Computed values

We ran r2SCAN+rVV10 on MoO2Cl2 adsorbed on a full inhibitor layer of aniline (bound by aniline → aniline*; 1.3 per nm²) on pristine Ir(111) (1.59 nm² surface unit cell) and found that its minimum Cl(molecule)–Ir(surface) distance is 2.49 Å, its minimum O(molecule)–Ir(surface) distance is 2.12 Å, its minimum Mo(molecule)–Ir(surface) distance is 2.38 Å, its precursor Mo height above the top non-hydrogen atom of the undisturbed layer is 0.1 Å and its net charge of the adsorbed molecule by Bader charge analysis is -0.83 e.